Calculated properties

Sn3Si2GeN8 [#8], external pressure of 2.5 GPa by DFT-PBEsol → hole mass (harmonic mean over directions) 0.685 m_e
Ge2H7NS [Cc] by r2SCAN+rVV10+SOC → hole mass (harmonic mean over directions) 1.723 m_e
K2TeCl4Br2 [I4/mmm] by DFT-PBEsol → hole mass (harmonic mean over directions) 1.239 m_e
Ag6SbPSe6 [#146] by DFT-r2SCAN → hole mass (harmonic mean over directions) 0.569 m_e
chalcopyrite ZnGeP2, (110) in-plane biaxial strain of -1.5%, no out-of-plane cell relaxation by DFT-r2SCAN → hole mass (harmonic mean over directions) 0.230 m_e, energy relative to the unstrained cell 6.294 meV/atom, mean in-plane stress, positive in tension -3.405 GPa [measured: unstrained ZnGeP2 (I-42d): hole mass = 0.5 m_e (260 to 430 K, transport)]
SrSnS3 [Cmcm] by r2SCAN+SOC → hole mass (harmonic mean over directions) 0.601 m_e
B3Sb2As [#156] by LDA (VWN) → hole mass (harmonic mean over directions) 0.217 m_e
Na3PO4 [#121], lattice parameters set to Ag3PO4 values by DFT-r2SCAN → hole mass (harmonic mean over directions) 5.304 m_e
BiTlF6 [#225], -1.2% uniaxial deformation along [001] by DFT-PBEsol (remark: doubtful) → hole mass (harmonic mean over directions) 0.703 m_e
Ta2O5 [#2], lattice parameters set to V2O5 values by LMBJ (remark: doubtful) → hole mass (harmonic mean over directions) 2.148 m_e
Sr2Zr3O8 [#12], external pressure of 12 GPa by DFT-r2SCAN → hole mass (harmonic mean over directions) 1.940 m_e
Al2Te2S3 [C2/m], on the lattice of Ga2Te2S3 by r2SCAN+D3(BJ) → hole mass (harmonic mean over directions) 0.253 m_e
C14H20MnN2S10 [P-1] by mTASK → hole mass (harmonic mean over directions) 1.941 m_e, largest spin moment on one atom 4.624 μB
RbMg3CdP3 [Pmm2] by DFT (LDA) (remark: doubtful) → hole mass (harmonic mean over directions) 0.862 m_e
Hg2Mg5S7 [#119] by DFT-PBEsol → hole mass (harmonic mean over directions) 0.650 m_e, shear modulus (Hill average) 17.24 GPa, Young's modulus (Hill average) 47.07 GPa, elastic constant C11 87.79 GPa, elastic constant C12 36.70 GPa
RbNiO6I [#149] by DFT-PBEsol (remark: doubtful) → hole mass (harmonic mean over directions) 4.202 m_e